Computed values

Crystal  Space group  System  Method  Remark  Result
HgGa4P4Se  R3m  P antisite on the Se site  r2SCAN with HSE06 band edges  -  trap level Et − Ev (1-/1+) 0.19 eV; trap depth Ec − Et (1-/1+) 1.45 eV
stannite CuZn2GaSe4  I-42m  (001) facet, terminated by a half layer of Zn, with 2 Se beneath, from the bulk band edges  HSE06 hybrid DFT  -  VBM depth below vacuum 5.50 eV
Nb5MoSn2  P-4m2  (001) facet, terminated by a half layer of Mo, with Nb2Sn beneath  r2SCAN meta-GGA  -  isotropic part of the surface stress tensor (positive for tension) 1.6 N/m
La2MgO4  Cmce  (111) facet, Mg2O2-terminated, with O beneath and, on the other side, O-terminated, with O and La beneath  r2SCAN meta-GGA  -  surface energy γ̄ (mean of top and bottom surfaces) 1.02 J/m²; mean direction-averaged surface stress (tensile positive) 0.9 N/m
SrRh2Ga2  Fddd  (010) surface, ending in Ga over SrRh2  r2SCAN meta-GGA  -  surface energy σ 1.46 J/m²
Ba3NbP3O  Pnma  (001) facet, Ba3P-terminated, with 2 P beneath  r2SCAN+rVV10  -  surface energy σ 0.44 J/m²
CaCr2Al10  P4/nmm  (110) facet, Al-terminated, with Al and 2 Al beneath  r2SCAN meta-GGA  -  work function 4.30 eV
Lu2Ge2O7 (lutetium digermanate)  P-1  Co substitutional on Lu, Wyckoff position 2i (0.23, 0.45, 0.24), at the chemical potential limit that most favours the defect  r2SCAN with HSE06 band edges  further charges may be stable  defect formation energy E^f for a mid-gap Fermi level 0.84 eV
TeSeO  P2_1/m  (100) facet, Se-terminated, with O beneath  r2SCAN+rVV10  -  isotropic part of the surface stress tensor (positive for tension) 0.3 N/m
Sc4BiS2  Cmcm  -  r2SCAN meta-GGA  -  calculated band-gap energy (incl. SOC) 0.00 eV
CsNaTe  P4/nmm  Fe substitutional on Na  HSE06 hybrid DFT  -  trap level Et − Ev (0/1+) 2.10 eV; trap depth Ec − Et (0/1+) 0.79 eV
2H-tungsten(IV) selenide  -  tungsten–selenium divacancy (V_W–V_Se)  HSE06 hybrid DFT  the host may rearrange around v_Se–v_W(-2); another spin is within 0.1 eV  magnetic moment (q = -2) 2 μ_B